formula & space group & method & remark & magnetization M [Bohr magnetons per atom] \\
\hline
LiInW2O8 & P2 & r2SCANh & - & 0.00 \\
Na5Mn6Sb4P2 & I4/mmm & DFT-PBE & - & 0.00 \\
orthorhombic manganese nickel phosphide MnNiP & Pnma & r2SCAN+rVV10 & - & 0.00 \\
rhombohedral rubidium tantalum nitride RbTaN$_{2}$ & R-3m & DFT-r2SCAN & - & 0.00 \\
monoclinic thallium barium iodide TlBa$_{2}$I$_{5}$ & Cc & DFT-PBE & - & 0.00 \\
TiPdSn & P63/mmc & DFT-r2SCAN & - & 0.00 \\
orthorhombic rubidium lithium iron oxide Rb$_{10}$Li$_{4}$Fe$_{5}$O$_{20}$ & Cmc2$_{1}$ & r2SCAN+U & the magnetic order is undecided & 0.36 \\
U3B2N3 & Cmmm & DFT-r2SCAN & the magnetic order is undecided & 0.00 \\
tetragonal Lu-Zr-Hg-Ga compound LuZrHgGa$_{2}$ & P4$_{2}$/mnm & DFT-PBE & - & 0.00 \\
LaAuO2(SeO4) & P-1 & r2SCAN+rVV10 & - & 0.00 \\
tetragonal Th-Fe-Al compound ThFeAl & I4$_{1}$md & DFT-r2SCAN & - & 0.00 \\
monoclinic lanthanum copper platinum oxide La$_{2}$CuPtO$_{6}$ & P2$_{1}$/c & DFT-r2SCAN & - & 0.10 \\
trigonal calcium magnesium sulfide Ca$_{2}$MgS$_{3}$ & P-3m1 & r2SCAN+rVV10 & - & 0.00 \\
trigonal sodium gadolinium oxide Na$_{3}$GdO$_{3}$ & P-31m & DFT-r2SCAN & - & 0.00 \\
orthorhombic La-Lu-Pt compound LaLuPt$_{2}$ & Cmcm & DFT-r2SCAN & - & 0.00 \\
monoclinic rubidium magnesium hafnium oxide Rb$_{2}$MgHfO$_{4}$ & P2/c & DFT-r2SCAN & - & 0.00 \\
tetragonal cesium gallium tin telluride CsGaSnTe$_{4}$ & I-4 & r2SCAN+rVV10 & - & 0.00 \\
hexagonal Ca-Pt-Al compound CaPt$_{2}$Al$_{3}$ & P6/mmm & DFT-PBE & - & 0.00 \\
rhombohedral Hf$_{4}$O$_{5}$S$_{3}$ & R3 & DFT-r2SCAN & - & 0.00 \\
Cs3PuO4(OH)2·3H2O & C2/c & r2SCAN+rVV10 & the magnetic order is undecided & 0.05 \\
Cs2TiI6 & Fm-3m & HSEsol & - & 0.00 \\
orthorhombic FeOBr & Pca2$_{1}$ & r2SCAN+U+rVV10 & - & 0.00 \\
orthorhombic cobalt fluoride CoF$_{4}$ & Cmce & DFT-r2SCAN & - & 0.00 \\
orthorhombic CoO$_{2}$H & P2$_{1}$2$_{1}$2$_{1}$ & DFT-r2SCAN & - & 0.00 \\
cubic gold tantalum selenide Au$_{3}$TaSe$_{4}$ & P-43m & r2SCAN+rVV10 & - & 0.00 \\
monoclinic potassium iron chloride K$_{3}$Fe$_{2}$Cl$_{9}$ & Cm & r2SCAN+U & - & 0.00 \\
cubic barium strontium gold arsenide BaSrAuAs & F-43m & DFT-PBE & - & 0.00 \\
monoclinic tin bromide SnBr$_{4}$ & P2$_{1}$/c & r2SCAN+rVV10 & - & 0.00 \\
tetragonal Ag-In-Bi compound AgIn$_{3}$Bi & P4/nmm & DFT-r2SCAN & - & 0.00 \\
tetragonal vanadium silicide V$_{5}$Si$_{3}$ & I4/mcm & DFT-r2SCAN & - & 0.00 \\
monoclinic Ca$_{3}$B$_{2}$N$_{4}$ & C2/m & DFT-r2SCAN & - & 0.00 \\
SrPbS2 & P4/mmm & r2SCAN+rVV10 & - & 0.00 \\